Task: estimate the r2SCAN meta-GGA result for FeAs₄ (001) (space group C2/m) (13.9 Å film) (remark: doubtful: it includes the strain energy of another functional's geometry).
Answer: surface formation energy 1.36 J/m2

Q: What does r2SCAN meta-GGA give for Y₄RuNi₃ (110) (space group P4/mmm) (9.5 Å film)?
A: The surface formation energy is 1.34 J/m2.

Q: What does DFT (PBEsol) give for PuAl₄ (100) (space group Imma) (8.8 Å film) (remark: not the ground state)?
A: The surface formation energy is 1.36 J/m2.

Task: estimate the HSE06 hybrid DFT result for the (11-20) surface of CdInPS (space group R3m) (8.3 Å film).
Answer: surface formation energy 0.52 J/m2